DFT results

* hexagonal TaW₂MoN₄(11-20) slab (P-6m2), 5.7-Å-thick slab: r2SCAN+SOC (remark: doubtful: it includes the strain energy of another functional's geometry) γ_surf 2.5 J/m²
* rhombohedral Zr₂GaN(11-20) slab (R3m), 8.1-Å-thick slab: DFT (LDA) (remark: doubtful: it includes the strain energy of another functional's geometry) γ_surf 2.1 J/m²
* tetragonal RbKMgH₄(1 0 0) slab (I4mm), 10.1-Å-thick slab: PBEsol+D3(BJ) (remark: doubtful: it includes the strain energy of another functional's geometry) γ_surf 0.5 J/m²
* tetragonal V₅Al₄(1 1 0) slab (I4/mmm), 12.2-Å-thick slab: DFT-PBEsol γ_surf 1.9 J/m²
* melilite-type Ba₂CuGe₂O₇(1 0 0) slab, 4.2-Å-thick slab: SOGGA (remark: doubtful: it includes the strain energy of another functional's geometry) γ_surf 0.7 J/m²
* Y4AuCu2Zn (R-3m), (10-10) surface, 4.3 Å film: DFT-PBEsol γ_surf 1.3 J/m²
* trigonal Mn₂Rh₃Ge(11-20) slab (P-3m1), 4.2-Å-thick slab: MACE-MPA-0 (machine-learned potential) γ_surf 1.6 J/m²
* monoclinic ordered In₀.₄Al₀.₆P₀.₆As₀.₄(0 1 0) slab (Cm), 4.0-Å-thick slab: DFT-HSE06 γ_surf 0.6 J/m²
* Sc3NiZn2 (P4/mmm), (110) surface, 6.8 Å film: DFT-r2SCAN γ_surf 1.5 J/m²
* orthorhombic Ti₂CoNiSi₂(0 1 0) slab (Pmc2₁), 20.7-Å-thick slab: DFT-PBEsol γ_surf 2.9 J/m²
* trigonal NbWMn₄(10-10) slab (P-3m1), 4.1-Å-thick slab: PET-OMat-S (machine-learned potential) γ_surf 3.1 J/m²
* orthorhombic La₂RhSn₄(0 1 0) slab (Amm2), 11.5-Å-thick slab: DFT-HSE06 (remark: doubtful: it includes the strain energy of another functional's geometry) γ_surf 1.1 J/m²
* cubic Ti₆CSb₂(1 1 1) slab (Fm-3m), 4.8-Å-thick slab: DFT-HSE06 (remark: doubtful: it includes the strain energy of another functional's geometry) γ_surf 1.5 J/m²
* MnNi3 (I4/mmm), (100) surface, 7.0 Å film: DFT-HSE06 (remark: doubtful: it includes the strain energy of another functional's geometry) γ_surf 1.7 J/m²
* hexagonal TiCu₂Al(10-10) slab (P6₃/mmc), 3.5-Å-thick slab: DFT (LDA) (remark: doubtful: it includes the strain energy of another functional's geometry) γ_surf 2.5 J/m²
* trigonal YAgSe₂(11-20) slab (P-3m1), 12.1-Å-thick slab: HISS (remark: doubtful: it includes the strain energy of another functional's geometry) γ_surf 0.6 J/m²